DFT results

According to HISS, an O vacancy with added OH near the interface of nitrided SiO2 on the polar faces of 4H-SiC (0.9 Å into the amorphous SiO₂ from interface 1, the Si face, (0001), of 4H-SiC against nitrided SiO₂) (remark: one site in one model; a lower structure may be missing; the same calculation in HSE06 missed its lab check) has a transition level above valence band of 4H-SiC (+1/-1) of 3.53 eV. At the HISS level, one Si atom replacing C in the vicinity of the Al₂O₃/4H-SiC(0001) interface (distance 3.2 Å into the 4H-SiC layer from interface 2, 4H-SiC C-face (000-1) / Al₂O₃, site with 4 bonds to Si) (remark: one site in one model; a metastable level in HSE06; the same calculation in HSE06 missed its lab check) shows a transition level above valence band of 4H-SiC (0/-1) of 3.42 eV and a transition level above valence band of 4H-SiC (-1/-2) of 2.20 eV.